{"formula": "amorphous Hf2Si2O5N2", "case": "reaction Si-N + H2 → Si-H + H-N of one molecule with one Si-N bond, at one 1.74 Å bond picked as typical, with the attacked Si bonded to 1 O and 3 N, and the leaving N to 2 Si and 1 Hf at angles of 91° and 138° to the bond", "xc": "PBE0-D3(BJ) on r2SCAN+rVV10 geometries", "remark": "a learned potential made the glass; the attacked bond doesn't fully break", "calculated band gap Eg at Γ for the transition structure [eV]": 4.84, "calculated supercell band gap at Γ in the product state [eV]": 4.79}
{"formula": "a-SiOCN containing 11 at.% H (Si40O40N18C10H14 cell)", "case": "reaction Si-O + H2S → Si-SH + H-O of one molecule with one Si-O bond, for cleavage of one 1.63 Å bond selected for a low transition-state energy, where the attacked Si has 4 O neighbors and the departing O has 2 Si neighbors, with an Si–O–Si angle of 144°", "xc": "r2SCAN+rVV10", "remark": "the glass is a bond-switching model", "calculated band gap at Γ of the host cell before the molecule is added [eV]": 4.68, "calculated Eg(Γ) of the cell in the reactant complex [eV]": 4.59, "calculated band gap Eg at Γ for the transition structure [eV]": 4.58, "calculated supercell band gap at Γ in the product state [eV]": 4.57}
{"formula": "a-In2O3", "case": "reaction In-O + HCl → In-Cl + H-O of one molecule with one In-O bond, one typical reaction site, bond length 2.27 Å, first shell of the attacked In: 5 O, of the leaving O: 4 In at 89°, 92° and 115° to the bond", "xc": "PBE0-D3(BJ) on r2SCAN+rVV10 geometries", "remark": "a learned potential made the glass", "calculated band gap at Γ of the host cell before the molecule is added [eV]": 2.84}
{"formula": "a-SnO2", "case": "reaction Sn-O + HCl → Sn-Cl + H-O of one molecule with one Sn-O bond, scission of a representative 2.05 Å bond, with 6 O around the attacked tin and 3 Sn around the leaving oxygen, whose other bonds lie 102° and 130° from it", "xc": "PBE0-D3(BJ) on r2SCAN+rVV10 geometries", "remark": "a learned potential made the glass", "calculated band gap at Γ of the host cell before the molecule is added [eV]": 3.08}